First-principles data

Calculations on the reaction Hf* + 4 F* + 2 H2O(g) → Hf vacancy + HfF2(OH)2(g) + 2 HF(g) at a top Hf atom (originally bonded to 6 F; already out on the surface, 6.3 Å from its lattice site) on m-HfO2(-111) fluorinated to 18.3 F per nm² (rebuilt surface, 1.31 nm² simulation cell) with HSE06-D3(BJ)//r2SCAN+rVV10 (remark: r2SCAN+rVV10 missed its lab check on which materials etch; the surface has many rebuilt forms, and lower ones may exist; the surface is metastable, as it has a lower form) yield a ΔE_overall per atom removed of 3.42 eV.

With HSE06, we obtain for v_{Mg}-Ti_{Mg} in MgO (space group Fm-3m) (charge +2, spin 1, about C2v symmetry, nucleus: O with 6 Mg at 2.08 to 2.14 Å, 2.94 Å from the atom with the most spin, mean of 2 alike) (remark: HSE06, which gave the structure, may spread the hole too far) a smallest-magnitude principal value of the ¹⁷O hyperfine tensor of 1.64 MHz, a principal component of A(¹⁷O) with the second-largest magnitude of 1.68 MHz, an oxygen-17 hyperfine interaction tensor eigenvalue farthest from zero of -6.51 MHz and a core-polarisation term of the isotropic ¹⁷O HFCC of 2.18 MHz.

With r2SCAN with semicore states, we obtain for an In atom (bonded to 6 O at 2.14 to 2.33 Å) in amorphous mixed oxide of indium, gallium and zinc in the atomic proportions 2:1:1 (quenched, defect-free, sample ID 8) (remark: such values missed their lab check, which had only other elements; a learned potential made the glass) an indium-115 quadrupolar coupling C_Q of 231 MHz.

Calculations on an O atom (of a hydroxyl; neighbours Zn at 1.92 Å (which has 4 O), Zn at 2.01 Å (4 O), Zn at 2.09 Å (5 O); H at 1.038 Å; 1.04 Å from the defect) at interstitial H (charge -1; as a hydroxyl; nearest metals Zn at 2.2 Å, Zn at 2.4 Å, Zn at 2.4 Å, Zn at 2.5 Å and Zn at 2.6 Å) in amorphous GaZnO_x (Ga/Zn = 1/2) with HSE06 ΔSCF on r2SCAN geometries (remark: a learned potential made the glass; metals trap two of the electrons, and in HSE06 such forms are almost never as stable as charge +1; includes a lasting rearrangement of the glass; without the cell's charged background, about 0.2 eV higher per unit of positive charge) yield an O 1s chemical shift in binding energy, referenced to the average of all O sites in the defect-free film of 0.74 eV.

Calculations on N on O's site next to Sn on Hf's site in monoclinic HfO2 (space group P21/c) (charge 0, spin 1/2, on the O site with 3 Hf at a mean 2.08 Å, about C1 symmetry, nucleus: O with 4 Hf at 2.14 to 2.25 Å, 3.0 Å from the atom with the most spin) with PBEsol on HSE06 geometries (remark: this charge is never the stable one) yield an isotropic ¹⁷O HFCC of -3.35 MHz, a ¹⁷O dipolar hyperfine coupling T (A∥ = a_iso + 2T) of -2.58 MHz, a quadrupolar coupling constant χ of oxygen-17 of -0.79 MHz and a spin density integrated over the atom's Voronoi cell of 0.016 electrons.

With HSE06, we obtain for vanadium (V, which isn't a vacancy) on Ga's site in zinc-blende GaAs (space group F-43m) (charge -1, spin 3/2, about C3v symmetry, nucleus: As with 4 Ga at 2.44 to 2.45 Å, 6.31 Å from the atom with the most spin, mean of 3 alike) (remark: the isotropic part lacks core polarization; in a test radical the isotropic part was over 25% off the all-electron value) an A_iso(⁷⁵As) of 14.2 MHz and a ⁷⁵As anisotropic hyperfine constant b (A∥ = a + 2b) of 0.92 MHz.

Calculations on the reaction Si-O + H2S → Si-SH + H-O of one molecule with one Si-O bond in Si28B6P4O75 model of BPSG with three B and two P for every 14 Si (at one 1.66 Å bond in a linkage with Si–O–P angle 123°, chosen for a low saddle-point energy, nearest neighbours 4 O for the attacked Si and 1 P plus 1 Si for the leaving O) with r2SCAN+rVV10 (remark: the glass is a bond-switching model; other bonds change too; includes a lasting rearrangement of the glass) yield a ΔZPE of the pre-reaction complex (vs. free molecule + bare glass) of 0.06 eV, a transition-state ΔZPE with respect to the free molecule and the bare glass of 0.07 eV and a ZPE(products) − ZPE(free reactant molecule) − ZPE(empty glass) of 0.15 eV.

Calculations on the etch step *AlF2 + HF(g) → *AlF2-F + H (on 1 O) (HF splitting its H-F bond) on amorphous Al2O3 surface with 7.2 fluorine atoms per square nanometer (Al site with initial bonds d(Al–F) = 1.65 and 1.72 Å, d(Al–O) = 1.79 and 1.82 Å, A_cell = 1.11 nm²) with r2SCAN+rVV10 (remark: not checked against measurements; a higher saddle may lie on the way; a lower path may exist; one patch of a glass that a learned potential made; one site of one small amorphous model; the surface is metastable, as it has a lower form) yield an E_a (from the adsorbed state) of 0.91 eV, a ΔE_TS vs. isolated reactants of -0.10 eV and a ΔE‡_rev of 1.00 eV.

Calculations on CCCHCHCC adsorbed on the Ir(100) surface with RPBE//rev-vdW-DF2 (remark: the same calculation in rev-vdW-DF2 missed its lab check) yield a formation energy w.r.t. CH4(g) + H2(g) of 7.86 eV.

Calculations on a Cd_{Nb} center in N3Nb4 (space group I4/mmm) (energetically preferred site among the inequivalent ones) with RPBE on r2SCAN geometries (remark: not checked against measurements) yield a heat of solution of cadmium (references: bulk Cd and bulk Nb) of 3.32 eV.

With HSE06-D3//r2SCAN+rVV10, we obtain for O2 on F/H-terminated GaN(10-10) (one F atop every surface Ga, one H atop every surface N) (coverage 1.01 per nm², reacted: split into NOH (with NH from the surface, unbound) and O (on Ga), 1 O-O bond opened) (remark: not checked against measurements; other products may be lower) an E_ads for reactive adsorption from the gas phase (negative if exothermic) of -0.97 eV.

With rev-vdW-DF2, we obtain for an ordered monolayer of the aminosilane C16H37NSi (O-H* + R-SiMe2(NMe2) → O-SiMe2R* + HNMe2, R = dodecyl) on Si(111), with one OH on each top Si atom (remark: this kind of calculation missed its lab check; at one density or more, includes a rearrangement of the surface) a molecular areal density of lowest energy per molecule (candidates 2.23, 2.61 and 3.13) of 2.61 molecules/nm².

With LAK with a full core hole on r2SCAN geometries, we obtain for an O atom (neighbours Ga at 1.86 Å (which has 5 O), Ga at 1.89 Å (5 O), In at 2.16 Å (5 O)) in InGaZnO4 (amorphous) (sample 6, generated by quenching, no defect introduced, smeared by 1 eV, energy axis anchored to the peak position measured for ZnO) (remark: not checked against measurements; a learned potential made the glass) an O K-edge XAS peak cross-section (1st of 3 peaks) of 0.94 Mb, a σ_peak (O K-edge, 2nd of 3 peaks) of 0.66 Mb and a photoabsorption cross-section σ at the 3rd of 3 O K-edge peaks of 0.74 Mb.

Calculations on Sc_{Zr}-Al_{Zr} in baddeleyite (O2Zr) (charge -1, spin 1/2, about C1 symmetry, nucleus: Zr with 7 O at 2.05 to 2.30 Å, 4.76 Å from the atom with the most spin) with HSE06 (remark: this charge is never the stable one; the isotropic part is numerically unsure by about 3 MHz; the isotropic part lacks core polarization) yield a ⁹¹Zr principal hyperfine coupling constant of smallest magnitude of 0.16 MHz, a ⁹¹Zr hyperfine interaction tensor eigenvalue of second-largest magnitude of 0.23 MHz and a ⁹¹Zr hyperfine interaction tensor eigenvalue of greatest magnitude of -1.17 MHz.

Calculations on solid C18H45B3N6 (SMILES CC(C)N(B1NB(N(C(C)C)C(C)C)NB(N(C(C)C)C(C)C)N1)C(C)C) (molecular crystal, monoclinic Cc, primitive cell with 2 formula units) with rev-vdW-DF2 (remark: this method missed its lab check on differences between like compounds) yield a zero-point energy difference (gas − solid) of -1.1 kJ/mol.

Calculations on the reaction SiH3CH3* → SiH2CH3* + H* on Ni-terminated δ-Ni2Si(100) (axes b < a < c) precovered with 5.7 Cl per nm² (1.05 nm² cell) with rev-vdW-DF2 (remark: this method missed its lab check on clean surfaces' barriers; the saddle is mainly another motion than the bond's breaking) yield an E_TS − E_IS, with the adsorbed reactant as initial state of 0.37 eV, an energy of the activated complex relative to the reactant in the gas phase of -1.11 eV and a ΔE_TS relative to the clean surface (gas-phase reference for both) of 0.50 eV.

With DLPNO-CCSD(T)/CBS//B3LYP-D4 plus ωB97M-V/SMD solvation, we obtain for the aqueous cleavage of the Si-H bond of SiF3-H by HF with H3O⁺ (reactants plus 3 explicit H2O, preformed etchant complex conc. 1 M, associative mechanism) (remark: this method missed its lab check) a relative Gibbs energy of the pre-reactive complex (25 °C, separated reactants as zero) of 31.1 kJ/mol, a Gibbs energy of the first transition state relative to the separated reactants (Si-F forms, Si-O forms and H transfer, 25 °C) of 72.7 kJ/mol, a ΔG(INT) vs. separated reactants (adduct, 25 °C) of 57.8 kJ/mol, a relative Gibbs energy of TS2 (Si-H cleavage and H transfer, 25 °C, separated reactants = 0) of 81.9 kJ/mol and a relative free energy of the product complex (PC) at 25 °C, with the sum of the isolated reactants set to zero of -57.0 kJ/mol.

Calculations on an O atom (bonded to 1 In and 2 Zn; 2.88 Å from the defect) at an O vacancy with one H 3.4 Å away (charge -1; as H on metal; the missing O was bonded to 1 In, 1 Ga and 2 Zn; the metals nearest to the vacant site are In at 1.4 Å, In at 2.1 Å, In at 2.1 Å, Zn at 3.0 Å and Ga at 3.4 Å) in amorphous mixed oxide of indium, gallium and zinc in the atomic proportions 4:2:3 with r2SCAN (remark: not checked against measurements; a learned potential made the glass; metals trap two of the electrons, and in HSE06 such forms are almost never as stable as charge +1; without the cell's charged background, about 0.2 eV higher per unit of positive charge; with the core hole its sign may differ) yield a ΔE_B(O 1s, initial state) with respect to the pristine-film O average of 0.06 eV and an initial-state contribution to the O 1s binding energy shift, referenced to the same atom with no defect present of -0.02 eV.

With HSE06, we obtain for an In_{P} center in cubic InP (space group F-43m) (charge 0, spin 1, about C3v symmetry, nucleus: In with 3 P at 2.53 to 2.56 Å and 1 In at 2.79 Å, 2.79 Å from the atom with the most spin, mean of 3 alike) (remark: the isotropic part lacks core polarization) a smallest-magnitude principal component of the indium-115 hyperfine interaction of 243 MHz, an A(¹¹⁵In) principal value (second largest in magnitude) of 245 MHz and an A(¹¹⁵In) principal value (largest in magnitude) of 388 MHz.

With optB88-vdW on rev-vdW-DF2 geometries, we obtain for an ordered monolayer of the phosphonic acid C4H11O3P (R-PO(OH)2 → RPO3H* + ½ H2, R = butyl) on bare Al(111) substrate (remark: this kind of calculation missed its lab check) a molecular areal density of lowest energy per molecule (candidates 3.63, 4.15 and 4.84) of 4.15 molecules/nm².

With RPBE on rescaled rev-vdW-DF2 geometries, we obtain for S(ads) on the Ta (110) facet (sulfur coverage of 1.6 nm⁻², most stable position) (remark: the same calculation in rev-vdW-DF2 missed its lab check on pure metals) a S adsorption energy E_ads referenced to gas-phase H2S minus H2 (negative values are exothermic) of -3.02 eV.

With ωB97M-V//r2SCAN+rVV10, we obtain for the reaction Li* + F* + CH3COOH(g) → Li(CH3COO)* + HF(g) at a top Li atom (originally bonded to 5 F) on (100) LiF surface (surface unit cell of 1.18 nm²) (remark: not checked against measurements) a ΔE_uptake of the ligand of 0.55 eV.

Calculations on the gas-phase ion-pair formation e⁻ + MgCp(NHMe) → MgCp⁻ + NHMe⁺ (rearranged) + e⁻ with CCSD(T)//ωB97X-D3(BJ) (remark: not checked against measurements) yield a reaction threshold energy from thermochemistry at 0 K of 8.22 eV.

With LDA, we obtain for wurtzite AlN alloyed with Ca and Zr at 8.33% and 8.33% of the cation sites, respectively (uniform switching path through layered-hexagonal, (0001) film, ε_biax = +3%, one quasirandom Al40Ca4Zr4N48 cell) (remark: the same calculation in r2SCAN+rVV10 missed its lab check; real films switch at far lower fields) an E_c,int from the path's maximum slope, forward direction of 15.8 MV/cm and an intrinsic switching field from the maximum slope of the energy path, backward of 15.5 MV/cm.